Calculated properties

Calculations on Pb4Sn4Se2TeS5 (space group Immm) with PBEsol (remark: doubtful: the cell and its end members may not have kept one structure) yield an E_mix (ref. Pb2Sn2SeTe3 and Pb2Sn2SeS3, both Cmmm) of 21.67 meV/atom.